PBEsol+SOC predicts that Co3Ni in Pmmn has an average DOS within approximately ±0.2 eV of the Fermi level of 0.719 states/eV per atom, a largest local magnetic moment (spin contribution) of 1.625 Bohr magnetons and a maximum absolute m_orb over all atomic sites of 0.069 Bohr magnetons.
optB88-vdW gives a (100)-oriented Ti2CuH2 surface in I4/mmm (7.8 Å film) an average DOS within approximately ±0.2 eV of the Fermi level of 0.702 states/eV per atom.
PBEsol+SOC predicts that a (101)-oriented manganese aluminum surface in P4/mmm (6.4 Å film) has an average DOS within approximately ±0.2 eV of the Fermi level of 0.763 states/eV per atom, a largest local magnetic moment (spin contribution) of 2.748 Bohr magnetons and a maximum absolute m_orb over all atomic sites of 0.017 Bohr magnetons.
SCAN+rVV10 gives AlSnS2 in R-3m an average DOS within approximately ±0.2 eV of the Fermi level of 0.166 states/eV per atom and a ⟨vF⟩ of 9.193 10⁵ m/s.
LDA gives the (110) surface of Rb2TcCl2I4 in C2/m (18.3 Å film) an average DOS within approximately ±0.2 eV of the Fermi level of 1.415 states/eV per atom.
HSE06 gives a (110)-oriented Sr5MgIn4 surface in P4/mmm (8.6 Å film) an average DOS within approximately ±0.2 eV of the Fermi level of 0.681 states/eV per atom.
r2SCAN predicts that a film with its surfaces parallel to the (110) planes of YAu2In (about 7 Å thick, with Ag for the outermost Au) has an average DOS within approximately ±0.2 eV of the Fermi level of 0.568 states/eV per atom.
BEEF-vdW predicts that a (110)-oriented Ti2Ag5 surface in I4/mmm (10.2 Å film) has an average DOS within approximately ±0.2 eV of the Fermi level of 0.728 states/eV per atom.
r2SCAN gives Ru2Ni2Cu3 in R3m an average DOS within approximately ±0.2 eV of the Fermi level of 0.948 states/eV per atom.
PBEsol gives the (11-20) surface of AuIn2Sn2Sb in R-3m (5.4 Å film) (remark: doubtful) an average DOS within approximately ±0.2 eV of the Fermi level of 0.574 states/eV per atom.
PBEsol predicts that a (11-20)-oriented Sc4Ag2CuAl surface in R-3m (7.1 Å film) has an average DOS within approximately ±0.2 eV of the Fermi level of 1.024 states/eV per atom.
PBEsol gives the (100) surface of RuB2 in Pmmn (14.3 Å film) an average DOS within approximately ±0.2 eV of the Fermi level of 0.257 states/eV per atom.